{"compound": "Ca2LaSe3", "space_group": "Immm", "method": "r2SCAN+rVV10", "wavelength (dip in reflectance) [nm]": 580, "reflectance (dip in reflectance) [%]": 7}
{"compound": "C₁₅H₁₄Br₂N₂O₃", "space_group": "P1̄, no. 2", "method": "r2SCAN+rVV10", "formation energy [eV per atom]": -0.16}
{"compound": "ZrNbSe₄", "space_group": "P2/m, no. 10", "method": "r2SCAN+rVV10", "interband ε2 (3 eV)": 4.0, "interband ε2 (5 eV)": 9.7}
{"compound": "CaCdSi2O6", "space_group": "P-1", "method": "r²SCAN", "formation energy [eV per atom]": -2.82}
{"compound": "Sr₂CaNbO₆", "space_group": "P2₁/c, no. 14", "method": "r²SCAN", "formation energy [eV per atom]": -2.97}
{"compound": "CuAu₆Sn", "space_group": "C2/m, no. 12", "method": "r²SCAN", "states at Fermi level with spin-orbit coupling [per eV per atom]": 0.26}
{"compound": "Rb₄EuI₆", "space_group": "R3̄c, no. 167", "method": "r2SCAN+rVV10", "calculated least direct gap [eV]": 1.48, "calculated band gap with spin-orbit coupling [eV]": 1.17}
{"compound": "CuGaCr₄Te₈", "space_group": "F4̄3m, no. 216", "method": "r2SCAN+SOC", "orbital moments (spins along a, Cu) [μB]": 0.002, "orbital moments (spins along a, Cr) [μB]": 0.017}
{"compound": "Sc₃Zr₃IrTe₂", "space_group": "P6̄2m, no. 189", "method": "r²SCAN", "colour CIELAB (L*)": 79, "colour CIELAB (a*)": -2, "colour CIELAB (b*)": 7, "colour CIELAB (C*)": 7}
{"compound": "In₂ZrS₃", "space_group": "P2₁/m, no. 11", "method": "HSE06", "calculated least direct gap [eV]": 0.52, "calculated band gap with spin-orbit coupling [eV]": 0.29, "calculated least direct gap with spin-orbit coupling [eV]": 0.52}
{"compound": "CaMg₉Zn₂", "space_group": "I4₁/amd, no. 141", "method": "r²SCAN", "plasma frequency [eV]": 3.40, "rms Fermi velocity [×10⁵ m/s]": 5.43, "resistivity times mean free path [×10⁻¹⁶ Ω m²]": 25.5, "lowest plasma frequency [eV]": 3.08, "highest plasma frequency [eV]": 3.55, "resistivity times mean free path along best axis [×10⁻¹⁶ Ω m²]": 24.7}
{"compound": "BiNbSe₂", "space_group": "R3̄m, no. 166", "method": "r²SCAN", "elastic constant (C11) [GPa]": 114, "elastic constant (C12) [GPa]": 39.4, "elastic constant (C13) [GPa]": 34.6, "elastic constant (C33) [GPa]": 152, "elastic constant (C44) [GPa]": 3.3, "elastic constant (C14) [GPa]": 1.5}
{"compound": "Mn₃Pd₂Te₈", "space_group": "C2/m, no. 12", "method": "r2SCAN+rVV10", "sizes of spin moments (with spin-orbit coupling, Te) [μB]": 0.13}
{"compound": "C16H15N3O6", "space_group": "P1", "method": "r2SCAN+SOC", "valence spin splitting [meV]": 0.00, "conduction spin splitting [meV]": 0.00}
{"compound": "La₃GeTe₂", "space_group": "Immm, no. 71", "method": "r2SCAN+rVV10", "formation energy [eV per atom]": -1.64}
{"compound": "FeNi2Pt6", "space_group": "Fmmm", "method": "r²SCAN", "mean Bader charge (Fe) [e]": 0.98, "mean Bader charge (Ni) [e]": 0.43, "mean Bader charge (Pt) [e]": -0.31}